Crystal; Symmetry; Theory; Average volume per atom [Å3/atom]
NaLi2Ca6N3Te3; C2/m; HSE06; 20.9
SZr2; Cmcm, No. 63; r²SCAN; 20.4
Cs2Ge2PbTe4; C2/m, No. 12; SevenNet-l3i5 (machine-learned potential); 38.6
Bi2MgSr; I4/mmm, No. 139; MACE-MPA-0 (machine-learned potential); 32.7
Cd2S3SeZn2; P3m1, No. 156; MACE-MPA-0 (machine-learned potential); 24.1
AsCoMg; Pnma, No. 62; PET-OMat-S (machine-learned potential); 14.8
IO2Ta; Cmcm, No. 63; HSE06+D3; 19.3
Hf2S6W; P-31m, No. 162; PBEsol; 19.8